DFT results

HSE06 + one-dimensional multiphonon theory predicts that the (V_As–Hᵢ) defect complex in zincblende gallium(III) arsenide (M_tot = 0 μ_B at q = +2, M_tot = 1 μ_B at q = +1, metastable state at q = +1) (remark: one charge is never the lowest (negative U); one vibration describes it poorly; such values missed their lab check badly, and real capture can be far faster) has a direct non-radiative multiphonon capture cross-section for holes at 150 K, defect initially in charge state +1 of 1.4e-16 cm², a direct non-radiative multiphonon capture cross-section for holes at 450 K, defect initially in charge state +1 of 7.3e-16 cm², a direct multiphonon rate coefficient for hole capture at T = 300 K into the defect with initial charge q = +1 of 7.5e-09 cm³/s and an apparent activation energy E_σ for hole capture at charge +1, from the cross-section near 300 K of 0.03 eV.